[r2SCAN+U] LiVF3 (space group R3c) (remark: not an altermagnet): transport spin polarization for the optimal current direction = 0.00 %, maximal altermagnetic spin-splitting energy = 0.00 eV, mean altermagnetic spin-splitting energy ⟨ΔE⟩ = 0.000 eV
[r²SCAN] ordered ScSb₀.₅As₀.₅ (space group #194): modulus of rigidity (G) = 51 GPa, E = 126 GPa
[r2SCAN+rVV10] MnTe (space group #164): formation energy per atom = -0.54 eV/atom; vs experiment: MnTe (P63/mmc): formation enthalpy = -26.6 kcal/mol (298 K, calorimetry)
[PBEsol+DMFT at 600 K with a fixed double counting, paramagnetic] Cr₂FeP₃ (space group #62), double counting: fixed, bands: pbesol, kelvin: 600: DMFT gap in the paramagnetic phase = 0.0 eV, m*/m_DFT from DMFT = 1.52, coefficient of the T-linear electronic heat capacity per formula unit in DMFT = 17.5 mJ/(mol K²), largest long-lived local moment along one axis in paramagnetic DMFT = 0.47 μB, largest unscreened (instantaneous) local moment along one axis within DMFT = 1.98 μB